- Pr-Mg-Ga compound PrMg4Ga2 [Cmmm]: r2SCAN, with independent particles film k at 365 nm 3.28, n_film(365 nm) 1.34
- zinc-blende ZnPo: r2SCAN+rVV10 with the gap of HSE06, with independent particles film k at 365 nm 1.51, n_film(365 nm) 3.01
- hafnium indium carbide (HfIn4C4) [P-3m1]: r2SCAN, with independent particles film k at 365 nm 1.84, n_film(365 nm) 3.46
- iron gallium boride (Fe6Ga2B) [P-62m]: r2SCAN, with independent particles film k at 365 nm 2.68, n_film(365 nm) 2.26
- holmium aluminum sulfide (Ho2AlS) [Cmcm]: r2SCAN+rVV10, with independent particles film k at 365 nm 1.38, n_film(365 nm) 1.98
- nickel aluminum silicide (Ni6AlSi) [P4/mmm]: r2SCAN, with independent particles film k at 365 nm 2.34, n_film(365 nm) 1.59
- Co2FeO4 [Imma]: r2SCAN+U with the gap of HSE06, with independent particles film k at 365 nm 0.20, n_film(365 nm) 2.93
- LiSc4Se5S [C2/m]: r2SCAN, with independent particles film k at 365 nm 1.51, n_film(365 nm) 3.05
- yttrium zirconium nitride (YZr3N4) [R-3m]: r2SCAN, with independent particles film k at 365 nm 0.44, n_film(365 nm) 1.72
- hafnium sulfide (HfS) [Fm-3m]: r2SCAN, with independent particles film k at 365 nm 2.35, n_film(365 nm) 0.53
- barium gold antimonide (BaAuSb) [P6_3/mmc]: r2SCAN, with independent particles film k at 365 nm 1.78, n_film(365 nm) 2.55
- Ba-Sn compound Ba3Sn2 [P4_32_12]: r2SCAN+rVV10 with the gap of HSE06, with independent particles film k at 365 nm 2.44, n_film(365 nm) 2.34
- trirutile CoTa2O6: r2SCAN+U with the gap of HSE06, with independent particles film k at 365 nm 0.00, n_film(365 nm) 2.45
- scandium molybdenum germanide (ScMoGe) [P-62m]: r2SCAN, with independent particles film k at 365 nm 2.94, n_film(365 nm) 2.69
- Cr-Au compound CrAu5 [Cmmm]: r2SCAN, with independent particles film k at 365 nm 2.38, n_film(365 nm) 1.79
- LaRhCu [Pnma]: r2SCAN, with independent particles film k at 365 nm 2.86, n_film(365 nm) 2.33